Simulation summary

HSE predicts that ZnTlSbF6 (space group #143) has a calculated band gap of 5.33 eV.
r²SCAN predicts that the calcium scandium titanium oxide CaSc2TiO6 (space group #146) has a calculated band gap of 3.92 eV.
r²SCAN gives LaIrCuSi2 (space group I-4m2) a calculated band gap of 0.00 eV.
HSE gives CsSrCdBr5 (space group C2/c) a calculated band gap of 4.67 eV.
HSE predicts that ordered Rb0.5K1.5AuBi (space group #6) has a calculated band gap of 1.41 eV.
HSE predicts that CsRb2Ga9 intermetallic (space group #119) has a calculated band gap of 0.48 eV.
HSE gives VOTe (space group #59) a calculated band gap of 0.00 eV.
HSE predicts that C11H8IN3O (space group #2) has a calculated band gap of 3.01 eV.
HSE predicts that the cesium silver tantalum sulfide Cs3Ag3Ta2S8 (space group #5) has a calculated band gap of 3.11 eV.
HSE predicts that C4H13GaN2 (space group P-1) has a calculated band gap of 5.45 eV.
HSE gives the strontium palladium silicide Sr2Pd4Si3 (space group #64) a calculated band gap of 0.00 eV.
HSE predicts that C8H24Br2N4 (space group #14) has a calculated band gap of 6.22 eV.